monoclinic Ga<sub>2</sub>O<sub>3</sub>, magnesium dopant on a gallium site paired with the gallium self-interstitial (Mg<sub>Ga</sub>–Ga<sub>i</sub>), most favourable atomic arrangement for each defect charge / DD-r2SCAN (remark: not checked against measurements) / relaxation volume of the defect with charge +2, electron chemical potential at the VBM: 10.7 Å³ / relaxation volume in charge state +2 with the Fermi level at the conduction band minimum: 25.0 Å³ / slope of defect formation energy vs. (001) biaxial tensile strain, charge state +2, Fermi level at VBM: -31 meV/% / linear coefficient of E<sub>f</sub>(ε) for uniaxial stress in the [100] direction, ε > 0 in tension, charge state +2, ε<sub>F</sub> at the VBM: -53 meV/%
GaN, arsenic dopant on a nitrogen site paired with an iron dopant on a gallium site (AsN–FeGa), most favourable atomic arrangement for each defect charge / DFT-HSE06 (remark: not checked against measurements) / relaxation volume of the defect with charge +1, electron chemical potential at the VBM: 15.9 Å³ / relaxation volume in charge state +1 with the Fermi level at the conduction band minimum: 22.0 Å³ / slope of defect formation energy vs. (001) biaxial tensile strain, charge state +1, Fermi level at VBM: -430 meV/% / linear coefficient of E<sub>f</sub>(ε) for uniaxial stress in the [100] direction, ε > 0 in tension, charge state +1, ε<sub>F</sub> at the VBM: -146 meV/%
Ti<sub>2</sub>CN (#141), boron trapped by the carbon vacancy, nearest neighbors of B: 6 Ti / DFT-r2SCAN (remark: rough, from a coarse k-mesh) / trace of the relaxation volume tensor: 1.9 Å³
Ni (Fm-3m), Sn on Ni's site next to a vacancy of Ni, in the lowest form on its migration path / DFT-PBEsol (remark: the same calculation in RPBE missed its lab check) / trace of the relaxation volume tensor: 4.3 Å³
Ge, arsenic substitutional paired with a sulfur substitutional (AsGe–SGe), most favourable atomic arrangement for each defect charge / DFT-HSE06 / relaxation volume of the defect with charge +1, electron chemical potential at the VBM: 4.3 Å³ / relaxation volume in charge state +1 with the Fermi level at the conduction band minimum: 12.4 Å³ / slope of defect formation energy vs. (001) biaxial tensile strain, charge state +1, Fermi level at VBM: -25 meV/% / rate of change of the formation energy with uniaxial-stress tensile strain along [110], q = +1, Fermi energy at the valence band edge, lowest value over orientations: -63 meV/% / maximum strain derivative of the defect formation energy over orientations, uniaxial tension along [110], charge state +1, Fermi level at the VBM: 38 meV/%
monoclinic ZrO<sub>2</sub>, carbon dopant on an oxygen site paired with an yttrium dopant on a zirconium site (CO–YZr), most favourable atomic arrangement for each defect charge / DD-r2SCAN (remark: not checked against measurements) / relaxation volume of the defect with charge +3, electron chemical potential at the VBM: 15.2 Å³ / relaxation volume in charge state +3 with the Fermi level at the conduction band minimum: 16.1 Å³ / slope of defect formation energy vs. (001) biaxial tensile strain, charge state +3, Fermi level at VBM: -74 meV/% / linear coefficient of E<sub>f</sub>(ε) for uniaxial stress in the [100] direction, ε > 0 in tension, charge state +3, ε<sub>F</sub> at the VBM: -81 meV/%
ZrHfO<sub>4</sub> (#7), magnesium dopant on a hafnium site paired with an oxygen vacancy (MgHf–VO), ordered phase of the alloy, minimum-energy defect configuration at each q / DFT-HSE06 (remark: not checked against measurements) / relaxation volume of the defect with charge -2, electron chemical potential at the VBM: -1.0 Å³ / relaxation volume in charge state -2 with the Fermi level at the conduction band minimum: -4.5 Å³ / slope of defect formation energy vs. (001) biaxial tensile strain, charge state -2, Fermi level at VBM: 14 meV/% / linear coefficient of E<sub>f</sub>(ε) for uniaxial stress in the [100] direction, ε > 0 in tension, charge state -2, ε<sub>F</sub> at the VBM: 48 meV/%
Ni2Si (Pnma), interstitial S, most stable site, S next to 4 Ni and 2 Si / DFT-r2SCAN (remark: rough, from a coarse k-mesh) / trace of the relaxation volume tensor: 20.8 Å³
Al<sub>3</sub>Zr<sub>4</sub> (#191), carbon at an interstitial site paired with an aluminum vacancy (C<sub>i</sub>–V<sub>Al</sub>), in a hole beside the vacant site / DFT-r2SCAN / point-defect relaxation volume from a 189-site supercell calculation: 8.2 Å³ / d<sub>min</sub>(defect–Zr): 2.08 Å / offset of the C atom from the centre of the vacant lattice site: 2.84 Å / Bader charge on the C point-defect atom: -1.86 e
theta-TaN (#187), cobalt dopant on a tantalum site paired with a tantalum vacancy (CoTa–VTa), at the lowest point of the migration energy curve / RPBE (remark: a rival form or path lies close; not checked against measurements) / trace of the relaxation volume tensor: -6.3 Å³
RuSi (Pm-3m), interstitial O next to a vacancy of Si / DFT-r2SCAN / point-defect relaxation volume from a 216-site supercell calculation: 2.8 Å³ / d<sub>min</sub>(defect–Si): 1.64 Å / offset of the O atom from the centre of the vacant lattice site: 1.59 Å / Bader charge on the O point-defect atom: -1.44 e
bcc Fe, yttrium substitutional (YFe) / RPBE (remark: this method missed its lab check) / trace of the relaxation volume tensor: 15.8 Å³ / slope of the defect formation energy versus biaxial strain in the (110) plane (tensile positive): -194 meV/% / dE_f/dε (uniaxial stress ∥ [100], tensile ε > 0): -52 meV/%
AlN, sulfur dopant on a nitrogen site paired with a silicon dopant on an aluminum site (SN–SiAl), most favourable atomic arrangement for each defect charge / DFT-HSE06 (remark: not checked against measurements) / relaxation volume in charge state 0: 13.2 Å³ / biaxial strain coefficient of the formation energy, (001) plane, tensile strain positive, charge state q = 0: -207 meV/% / lowest slope of formation energy vs. tensile strain among defect orientations, uniaxial stress along [100], charge 0: -93 meV/% / highest slope of formation energy vs. tensile strain among defect orientations, uniaxial stress along [100], charge 0: -34 meV/%
GaAs, arsenic-on-gallium antisite defect paired with a selenium dopant on an arsenic site (AsGa–SeAs), most favourable atomic arrangement for each defect charge / DFT-HSE06 / relaxation volume of the defect with charge +1, electron chemical potential at the VBM: 11.5 Å³ / relaxation volume in charge state +1 with the Fermi level at the conduction band minimum: 30.2 Å³ / slope of defect formation energy vs. (001) biaxial tensile strain, charge state +1, Fermi level at VBM: -59 meV/% / rate of change of the formation energy with uniaxial-stress tensile strain along [110], q = +1, Fermi energy at the valence band edge, lowest value over orientations: -76 meV/% / maximum strain derivative of the defect formation energy over orientations, uniaxial tension along [110], charge state +1, Fermi level at the VBM: 18 meV/%
WN (#221), oxygen trapped by the nitrogen vacancy, nearest neighbors of O: 4 W / DFT-r2SCAN (remark: rough, from a coarse k-mesh) / trace of the relaxation volume tensor: 0.2 Å³
tetragonal GeO<sub>2</sub>, antimony at an interstitial site (Sb<sub>i</sub>), at the lowest point of the migration energy curve / DFT-HSE06 (remark: a rival form or path lies close; not checked against measurements) / relaxation volume of the defect with charge +3, electron chemical potential at the VBM: 31.6 Å³ / relaxation volume in charge state +3 with the Fermi level at the conduction band minimum: 57.0 Å³